Simulation summary

r²SCAN gives Zr2Co intermetallic (I4/mcm) a local spin moment on Zr of 0.00 μ_B and a local spin moment on Co of 0.86 μ_B.
G₀W₀@HSE06 gives ZnB12O24H10 (P2_1/c) (geometry from r2SCAN plus rVV10 nonlocal correlation) a calculated band-gap energy of 9.91 eV.